the gas-phase oxidative addition Rh(MeCp) + H2O → RhH(MeCp)(OH)
functional: PW6B95-D3(BJ)//ωB97X-D3(BJ)
remark: the same calculation in ωB97M-V missed its lab check on activation energies
activation enthalpy at 298 K (from separated reactants, singlet path): 26.1 kJ/mol